First-principles data

tetragonal Cs₂CuGaBi₂ (P4₂/m, no. 84) was studied in DFT (r2SCAN), where its shear modulus μ equals 5 GPa and its Young modulus equals 15 GPa.
Within r2SCAN+rVV10, rhombohedral Sc₂HfC₂Bi₂ (R3̄m, no. 166) is found to have a shear modulus μ of 35 GPa and a Young modulus of 90 GPa.